Calculated properties

Y3Ir2Si4 (#12) by r²SCAN → compression modulus 124 GPa
Sc2RhPdGa4 (#38) by r²SCAN → compression modulus 122 GPa
La2WN3 (Immm) by r²SCAN → compression modulus 157 GPa
rhombohedral arsenic by r2SCAN+rVV10 → compression modulus 43 GPa; vs expt.: bulk modulus 59 GPa
Zr2Pd2Cu2InAl (P-4m2) by r²SCAN → compression modulus 145 GPa
FeNi12Si3 (#123) by r²SCAN → compression modulus 232 GPa
YPd6Sb4 (#187) by r²SCAN → compression modulus 122 GPa
Ca2MgCu3Ga4 (#115) by r²SCAN → compression modulus 69 GPa
BaMgAg2 (#59) by r²SCAN → compression modulus 32 GPa
AgZn6Ga2 (#71) by r²SCAN → compression modulus 75 GPa
SrAgAl2 (#63) by r²SCAN → compression modulus 48 GPa
MgRh2Te (#123) by r²SCAN → compression modulus 146 GPa
Y5Ru4In (#123) by r²SCAN → compression modulus 98 GPa
Cu2AlCrO4 (#164) by r2SCAN+U → compression modulus 179 GPa
alpha-BaSn(PO4)2 by r²SCAN → compression modulus 68 GPa
LaMg2Ni2 (#139) by r²SCAN → compression modulus 67 GPa
Na2Ti3O7-type lithium trititanate by r²SCAN → compression modulus 103 GPa
Ti2CoIr2PdAl2 (#115) by r²SCAN → compression modulus 209 GPa
Pd5AuZn4 (P4/mmm) by r²SCAN → compression modulus 162 GPa
InNbO3 (#148) by r²SCAN → compression modulus 29 GPa
Y12Ni5Al (#71) by r²SCAN → compression modulus 58 GPa
K3NaW2O8 (C2/c) by r²SCAN → compression modulus 30 GPa
SrMg2Sn2 (#139) by r²SCAN → compression modulus 42 GPa
YRuGeSi (#11) by r²SCAN → compression modulus 129 GPa
YPt2Au (I4/mmm) by r²SCAN → compression modulus 159 GPa
BaTiO3 (P-3m1) by r²SCAN → compression modulus 148 GPa; vs expt.: BaTiO3 (P4mm): bulk modulus 161.92 GPa
α-lithium nitride by r²SCAN → compression modulus 56 GPa
Mo8Fe (#139) by r²SCAN → compression modulus 254 GPa
Y4CS3 (#65) by r²SCAN → compression modulus 102 GPa
C9H8MnO8 (P-1) by r2SCAN+rVV10 → compression modulus 36 GPa
TmRhSn (P-62m) by r²SCAN → compression modulus 122 GPa
MnC6H2O4N2·2H2O (#2) by r2SCAN+rVV10 → compression modulus 31 GPa